* ordered Hf0.75Ti0.25S0.5Se1.5 [C2/m], nanosheet, 1L: DFT (LDA) ionization energy 5.67 eV
* Ta2WSi2 [P4/mbm], neutral Ta vacancy, 30-atom cell: HSE12s electronic DOS in a window of about ±0.4 eV centered on the Fermi energy 0.388 states/eV per atom